DFT results

r2SCAN+rVV10 run on Er6CoBr10 [P-1] finished: electron effective mass m_n* (density of states) = 5.1 mₑ, effective density of states in the conduction band at 300 K = 2.9e+20 cm⁻³, splitting between the lowest CB and the next like-spin CB = 0.61 eV, energy of the opposite-spin conduction band minimum above the CBM = 0.80 eV, effective mass of a hole (m*_h) = 1.5 mₑ, m*_DOS,h = 2.1 mₑ
r²SCAN run on Ba2NpO4 [I4/mmm] finished: electron effective mass m_n* (density of states) = 1.2 mₑ, effective density of states in the conduction band at 300 K = 3.2e+19 cm⁻³, splitting between the lowest CB and the next like-spin CB = 0.13 eV, energy of the opposite-spin conduction band minimum above the CBM = 0.20 eV, effective mass of a hole (m*_h) = 2.8 mₑ, m*_DOS,h = 2.7 mₑ
r²SCAN run on Ca2WN3 [P-1] finished: electron effective mass m_n* (density of states) = 1.4 mₑ, effective density of states in the conduction band at 300 K = 4.1e+19 cm⁻³, E_CB2 − E_CB1 = 0.65 eV, effective mass of a hole (m*_h) = 2.3 mₑ, m*_DOS,h = 4.0 mₑ, valence-band effective DOS at 300 K = 2e+20 cm⁻³
r²SCAN run on Li2AgSnF8 [Cmmm] finished: electron effective mass m_n* (density of states) = 23 mₑ, effective density of states in the conduction band at 300 K = 2.7e+21 cm⁻³, splitting between the lowest CB and the next like-spin CB = 2.89 eV, effective mass of a hole (m*_h) = 5.1 mₑ, m*_DOS,h = 15 mₑ, valence-band effective DOS at 300 K = 1.5e+21 cm⁻³
r²SCAN run on Ba3Sc4O9 [R-3] finished: electron effective mass m_n* (density of states) = 5.4 mₑ, effective density of states in the conduction band at 300 K = 3.2e+20 cm⁻³, E_CB2 − E_CB1 = 0.31 eV, effective mass of a hole (m*_h) = 1.8 mₑ, m*_DOS,h = 1.8 mₑ, valence-band effective DOS at 300 K = 6.3e+19 cm⁻³
r²SCAN run on Hf2Pt2InBi [I-42d] finished: electron effective mass m_n* (density of states) = 1.1 mₑ, effective density of states in the conduction band at 300 K = 3.1e+19 cm⁻³, E_CB2 − E_CB1 = 0.00 eV, effective mass of a hole (m*_h) = 0.69 mₑ, m*_DOS,h = 2.2 mₑ, valence-band effective DOS at 300 K = 8e+19 cm⁻³
r2SCAN+U run on Li2TlCoO4 [I-42m] finished: electron effective mass m_n* (density of states) = 0.21 mₑ, effective density of states in the conduction band at 300 K = 2.4e+18 cm⁻³, energy of the opposite-spin conduction band minimum above the CBM = 0.42 eV, effective mass of a hole (m*_h) = 3.1 mₑ, m*_DOS,h = 3.0 mₑ, valence-band effective DOS at 300 K = 1.3e+20 cm⁻³
r²SCAN run on K2Ti(IO3)6 [R-3] finished: electron effective mass m_n* (density of states) = 6.2 mₑ, effective density of states in the conduction band at 300 K = 3.9e+20 cm⁻³, E_CB2 − E_CB1 = 0.00 eV, effective mass of a hole (m*_h) = 7.2 mₑ, m*_DOS,h = 6.9 mₑ, valence-band effective DOS at 300 K = 4.6e+20 cm⁻³
r2SCAN+rVV10 run on C10H14O3Se [P-1] finished: electron effective mass m_n* (density of states) = 12 mₑ, effective density of states in the conduction band at 300 K = 1e+21 cm⁻³, E_CB2 − E_CB1 = 0.03 eV, effective mass of a hole (m*_h) = 8.2 mₑ, m*_DOS,h = 9.6 mₑ, valence-band effective DOS at 300 K = 7.4e+20 cm⁻³
r2SCAN+rVV10 run on BaHgGeS4 [Ama2] finished: electron effective mass m_n* (density of states) = 0.56 mₑ, effective density of states in the conduction band at 300 K = 1.1e+19 cm⁻³, E_CB2 − E_CB1 = 0.63 eV, effective mass of a hole (m*_h) = 0.94 mₑ, m*_DOS,h = 1.2 mₑ, valence-band effective DOS at 300 K = 3.4e+19 cm⁻³
r2SCAN+rVV10 run on AgAl5Se8 [P-42m] finished: electron effective mass m_n* (density of states) = 0.28 mₑ, effective density of states in the conduction band at 300 K = 3.7e+18 cm⁻³, E_CB2 − E_CB1 = 0.05 eV, effective mass of a hole (m*_h) = 0.98 mₑ, m*_DOS,h = 3.7 mₑ, valence-band effective DOS at 300 K = 1.8e+20 cm⁻³
r2SCAN+rVV10 run on RbKS [Pnma] finished: electron effective mass m_n* (density of states) = 0.32 mₑ, effective density of states in the conduction band at 300 K = 4.6e+18 cm⁻³, E_CB2 − E_CB1 = 1.11 eV, effective mass of a hole (m*_h) = 3.4 mₑ, m*_DOS,h = 3.7 mₑ, valence-band effective DOS at 300 K = 1.8e+20 cm⁻³
r²SCAN run on Ba2ZrO4 [Pbam] finished: electron effective mass m_n* (density of states) = 0.75 mₑ, effective density of states in the conduction band at 300 K = 1.6e+19 cm⁻³, E_CB2 − E_CB1 = 0.37 eV, effective mass of a hole (m*_h) = 2.2 mₑ, m*_DOS,h = 3.3 mₑ, valence-band effective DOS at 300 K = 1.5e+20 cm⁻³
r²SCAN run on NaCuSnS3 [P21/m] finished: electron effective mass m_n* (density of states) = 1.1 mₑ, effective density of states in the conduction band at 300 K = 3e+19 cm⁻³, E_CB2 − E_CB1 = 0.13 eV, effective mass of a hole (m*_h) = 1.2 mₑ, m*_DOS,h = 5.6 mₑ, valence-band effective DOS at 300 K = 3.3e+20 cm⁻³
r²SCAN run on LiYbW2O8 [P2/c] finished: electron effective mass m_n* (density of states) = 22 mₑ, effective density of states in the conduction band at 300 K = 2.5e+21 cm⁻³, splitting between the lowest CB and the next like-spin CB = 0.00 eV, effective mass of a hole (m*_h) = 14 mₑ, m*_DOS,h = 8.5 mₑ, valence-band effective DOS at 300 K = 6.2e+20 cm⁻³
r2SCAN+rVV10 run on K2PoCl8 [C2/m] finished: electron effective mass m_n* (density of states) = 13 mₑ, effective density of states in the conduction band at 300 K = 1.2e+21 cm⁻³, E_CB2 − E_CB1 = 0.64 eV, effective mass of a hole (m*_h) = 4.0 mₑ, m*_DOS,h = 10 mₑ, valence-band effective DOS at 300 K = 8.3e+20 cm⁻³